Simulation summary

Within LAK on r²SCAN geometries, an O atom (neighbours In at 2.07 Å (which has 4 O), Zn at 2.21 Å (5 O), In at 2.27 Å (5 O), In at 2.30 Å (4 O); 2.76 Å from the defect) at an O vacancy (charge +1; the missing O was bonded to 1 In, 1 Ga and 1 Zn; nearest metals In at 2.3 Å, Zn at 2.3 Å, Ga at 2.6 Å, Zn at 3.2 Å and Zn at 3.4 Å) in amorphous InGaZnO4 of low density (5.53 g/cm³) (remark: a learned potential made the glass; it may ionize in a larger cell) is found to have a local s spin magnetization inside the PAW sphere of 0.011 electrons and a p spin population ρp inside the atom's PAW sphere of 0.073 electrons.